Computed values

Compound  Space group  Case  Theory  Remark  Result
Mn2ScNbO6  R3  -  r2SCAN+U  -  total magnetic moment per atom 0.00 μB per atom
Mo3 O8  Cmmm, orthorhombic  -  DFT (r2SCAN)  -  computed E_gap 0.00 eV
Cs2 Re1 Se4  Pnma, orthorhombic  -  r2SCAN+rVV10  -  formation energy per atom -0.84 eV/atom
Ho1 Lu1 S3  Cmcm, orthorhombic  -  r2SCAN+rVV10  4f moments left out  total magnetic moment per atom 0.00 μB per atom
Li1 Nb1 O3  R-3, rhombohedral  -  hybrid DFT (HSE06)  -  total magnetic moment per atom 0.00 μB per atom
HSi2O3Cl  Cm  -  optB86b-vdW  -  total magnetic moment per atom 0.00 μB per atom
Ce1 In1 Ni4  F-43m, cubic  -  DFT (r2SCAN)  -  crystallographic density D_x 9.33 g/cm³; energy relative to competing phases -2 meV/atom; cohesive energy per atom 4.51 eV/atom; total density of states (TDOS) at E_F 1.10 per eV per atom
KCu4Cl5  P21  no spin  DFT (r2SCAN)  -  average volume per atom 21.8 Å3/atom
Na2BaZnAs2  Pmc21  -  DFT (r2SCAN)  -  average volume per atom 26.2 Å3/atom
B2 Ba3 Dy2 O9  P6_3/mmc, hexagonal  -  DFT (r2SCAN)  -  formation energy per atom -3.15 eV/atom
Rb3CuC4  R-3m  start: r²SCAN  GW (G0W0 from r2SCAN)  -  computed E_gap 4.70 eV
Ba2 Hf1 O6 Sn1  I4/mmm, tetragonal  -  DFT (r2SCAN)  -  average volume per atom 14.3 Å3/atom
La2Cu2Ag  P4/mbm  -  DFT-PBE  -  crystallographic density D_x 7.18 g/cm³; energy relative to competing phases 23 meV/atom; cohesive energy per atom 3.82 eV/atom; total density of states (TDOS) at E_F 0.82 per eV per atom
Bi1 Lu1 Se3  Cmc2_1, orthorhombic  -  r2SCAN+rVV10  -  total magnetic moment per atom 0.00 μB per atom
CsAuF6  R-3  -  r2SCAN+rVV10  -  crystallographic density D_x 5.48 g/cm³; energy relative to competing phases -154 meV/atom; cohesive energy per atom 2.99 eV/atom
Ca1 O13 U4  P-1, triclinic  -  DFT (r2SCAN)  -  total magnetic moment per atom 0.00 μB per atom
Ba(OH)Cl·2H2O  P4/nmm  -  r2SCAN+rVV10  -  average volume per atom 12.3 Å3/atom
K3 Sb1 Se4  I-43m, cubic  -  DFT-PBE  -  total magnetic moment per atom 0.00 μB per atom
Ni1 Rh1  I4_1/amd, tetragonal  -  DFT-PBE  -  crystallographic density D_x 10.52 g/cm³; cohesive energy per atom 5.19 eV/atom
Bi1 Pt1 Se1  R3m, rhombohedral  -  r2SCAN+D4  -  average volume per atom 26.1 Å3/atom
Cu1 Gd1 S2  P2_1/c, monoclinic  -  DFT-PBE  -  formation energy per atom -1.40 eV/atom
Bi1 Fe1 O3  Pcca, orthorhombic  -  hybrid DFT (HSE06)  -  formation energy per atom -1.44 eV/atom
Al2 F2 O4 Si1  Fdd2, orthorhombic  -  DD-r2SCANH  -  difference between the lowest direct and fundamental band gaps (E_dir − E_g) in DD-r2SCANH 0.00 eV
Ca1 Ge2 Pd3  Imma, orthorhombic  -  DFT (r2SCAN)  -  formation energy per atom -0.69 eV/atom